Simulation summary

manganese iridium sulfide (Mn2IrS4) (space group P4122)
functional: r²SCAN
CBM effective mass: 1.90 m₀

intermetallic SrIr3Cu2 (space group P6/mmm)
functional: r²SCAN
shear modulus: 67.1 GPa
modulus of elasticity: 178 GPa
ν: 0.33
density: 13.1 g/cm³
B: 170 GPa
universal elastic anisotropy index: 0.22

C18H10F6 (space group P-1)
functional: HSE06
calculated bandgap: 1.96 eV

intermetallic BaAu9Bi2 (space group R-3m)
functional: r²SCAN
Ba 5d projected DOS at the Fermi level (states/eV per Ba atom): 0.46
Au 5d projected DOS at the Fermi level (states/eV per Au atom): 0.078
Bi 6s projected DOS at the Fermi level (states/eV per Bi atom): 0.029
Bi 6p projected DOS at the Fermi level (states/eV per Bi atom): 0.60

SrPtBr6 (space group C2/c)
functional: r²SCAN+rVV10
average partial charge on strontium by Bader partitioning: 1.62 e
average partial charge on platinum by Bader partitioning: 0.65 e
average partial charge on bromine by Bader partitioning: -0.38 e

rubidium tetrachlorozincate (space group Pnma)
functional: r²SCAN+rVV10
V_zz(Zn): 0.92 ×10²¹ V/m²
Zn-site field-gradient asymmetry parameter: 0.79
abs(C_Q) for Zn: 2.71 MHz
position of the highest-frequency peak in the zinc NQR spectrum: 0.742 MHz

lanthanum manganese carbide (La11Mn3C18) (space group R-3)
functional: r²SCAN
conduction-band effective mass parallel to the ab plane: 1.4 m₀
conduction-band effective mass along c: 1.5 m₀

BaSrCoWO6 (space group R3m)
functional: r²SCAN+U
average volume per atom: 13.0 Å3/atom

strontium copper antimonide (SrCu6Sb2) (space group P4/mmm)
functional: r²SCAN
abs(C_Q) for Sb: 209 MHz
position of the highest-frequency peak in the antimony NQR spectrum: 62.7 MHz

cesium holmium thulium selenide (Cs2HoTmSe4) (space group P2/m)
functional: r²SCAN+rVV10
Bader volume averaged over Cs sites: 36.2 Å3
Bader volume averaged over Ho sites: 16.2 Å3
Bader volume averaged over Tm sites: 15.4 Å3
Bader volume averaged over Se sites: 36.4 Å3

antifluorite potassium polonide
functional: r²SCAN+rVV10 shifted to the HSE06 gap
direct optical absorption coefficient α at λ = 589 nm: 0.00 per μm
limiting efficiency of a 0.5-micrometre-thick solar cell based on the direct absorption spectrum: 13.9 %

bismuth cadmium indium bromide (BiCdInBr6) (space group P-31c)
functional: r²SCAN+rVV10
hull distance: 66 meV atom⁻¹
crystal binding energy relative to isolated atoms: 2.56 eV per atom
density: 4.85 g/cm³
heat of formation with spin-orbit effects included: -0.807 eV per atom

La2Au7Al3 (space group P2/m)
functional: r²SCAN
La 5d projected DOS at the Fermi level (states/eV per La atom): 0.84
La 4f projected DOS at the Fermi level (states/eV per La atom): 0.11
Au 5d projected DOS at the Fermi level (states/eV per Au atom): 0.096
Al 3p projected DOS at the Fermi level (states/eV per Al atom): 0.46

francium indium bromide (Fr2InBr5) (space group I4mm)
functional: r²SCAN+rVV10 shifted to the HSE06 gap
ordinary index n_o at 589 nm (E ⊥ c): 1.83
refractive index along the c axis at 589 nm: 1.77

intermetallic Mg3PtAu2Ga3 (space group P-62m)
functional: r²SCAN
unscreened Drude plasma frequency ħω_p: 5.51 eV
lowest of the three principal unscreened plasma energies: 5.45 eV
lowest plasmon excitation energy: 12.80 eV
plasmonic figure of merit −ε′/ε″ at 633 nm: 1.1
solar absorptance of an opaque sample: 28 %
T_lum (film thickness 10 nm): 28 %

LiGdPo2 (space group R-3m), Gd-155 Moessbauer spectrometry
functional: r²SCAN+rVV10
Gd isomer shift relative to the SmPd3 source: 0.53 mm/s
signed quadrupole coupling constant (QCC) of Gd: -0.26 mm/s
V_zz(Gd): -0.60 ×10²¹ V/m²
Gd-site field-gradient asymmetry parameter: 0.13